{"compound": "C2La6NO2", "space_group": "C2/m, no. 12", "method": "r2SCAN", "zz component of the N electric-field-gradient tensor in its principal axis system [×10²¹ V/m²]": 0.71, "asymmetry parameter of the electric field gradient at N": 0.83, "absolute value of the nuclear quadrupole coupling constant of nitrogen [MHz]": 0.351, "maximum nitrogen nuclear quadrupole resonance (NQR) frequency [MHz]": 0.337}